DFT results

At the r²SCAN level, MgZn2SSe2 [Cm] shows a bulk elastic modulus of 63 GPa.
At the MEAM (force field) level, PdCo<sub>4</sub> [P-3m1] shows a bulk elastic modulus of 219 GPa.
According to PBEsol, NiPt<sub>2</sub>Y<sub>3</sub> [P2<sub>1</sub>/m] has a bulk elastic modulus of 101 GPa.
At the PET-MAD-S 1.6 (machine-learned potential) level, InHg<sub>2</sub>AgSe<sub>4</sub> [I-42m] shows a bulk elastic modulus of 47 GPa.
At the PET-OMAD-S (machine-learned potential) level, RuSrSi<sub>3</sub> [I4mm] shows a bulk elastic modulus of 101 GPa.
According to r²SCAN, AuPO<sub>4</sub> [I-4] has a bulk elastic modulus of 68 GPa.
According to MACE-MPA-0 (machine-learned potential), Pd<sub>3</sub>V<sub>5</sub>Ti [Fmm2] (remark: doubtful: it relaxed to a cell whose proportions differ from the given one's by over 8%) has a bulk elastic modulus of 146 GPa.
According to PBEsol, Rh<sub>3</sub>ScY<sub>2</sub> [P4/mmm] has a bulk elastic modulus of 131 GPa.
According to HISS, Ra<sub>3</sub>BaF<sub>8</sub> [Pm-3m] has a bulk elastic modulus of 57 GPa.
At the PET-OMat-S (machine-learned potential) level, Al<sub>7</sub>Cu<sub>2</sub>Ni<sub>3</sub>PtCo [Amm2] shows a bulk elastic modulus of 150 GPa.
At the PBEsol level, HfSi [Fm-3m] shows a bulk elastic modulus of 128 GPa.
At the PBEsol level, Zn<sub>4</sub>Ag<sub>8</sub>La [I4/mmm] shows a bulk elastic modulus of 103 GPa.
According to PET-OMAD-S (machine-learned potential), ScAgTiSe4 [Imma] has a bulk elastic modulus of 67 GPa.
According to r²SCAN, CoW<sub>2</sub>Mo<sub>3</sub>Ta<sub>6</sub> [Immm] has a bulk elastic modulus of 244 GPa.
According to WC, Ba<sub>2</sub>SH<sub>2</sub> [P-3m1] has a bulk elastic modulus of 40 GPa.
According to PBEsol, YAgOSe [R-3m] has a bulk elastic modulus of 100 GPa.
At the PET-MAD-S 1.6 (machine-learned potential) level, Sr3Pd2Sn3 [C2/m] shows a bulk elastic modulus of 41 GPa.
At the PBEsol level, ordered Ga<sub>0.4</sub>Al<sub>0.6</sub>N [Imm2] shows a bulk elastic modulus of 197 GPa.
According to MEAM (force field), Co5Pd [P-3m1] has a bulk elastic modulus of 214 GPa.
At the PET-OMat-S (machine-learned potential) level, Ag<sub>8</sub>Cr [I4/mmm] shows a bulk elastic modulus of 84 GPa.
According to PET-OMAD-S (machine-learned potential), AlAg<sub>2</sub>Au<sub>5</sub> [Pbam] has a bulk elastic modulus of 139 GPa.
At the LDA level, Al<sub>4</sub>Si<sub>2</sub>SeS [I-4] shows a bulk elastic modulus of 68 GPa.
At the PBEsol level, InPtY<sub>2</sub> [P4/mmm] shows a bulk elastic modulus of 82 GPa.
At the PET-OMat-S (machine-learned potential) level, CrMo<sub>2</sub>Nb<sub>3</sub>C<sub>4</sub>N<sub>2</sub> [C2/m] (remark: not the ground state) shows a bulk elastic modulus of 262 GPa.